DFT results

With PBEsol on HSE06 geometries, we obtain for gallium-site beryllium in alpha-GaN (charge 0, spin 1/2, about C3v symmetry, nucleus: Ga with 4 N at 1.95 Å, 2.98 Å from the atom with the most spin) (remark: the isotropic part lacks core polarization) a ⁶⁹Ga isotropic hyperfine coupling of -11.2 MHz and a b(⁶⁹Ga) (axial hf term, A∥ = a + 2b) of 0.38 MHz.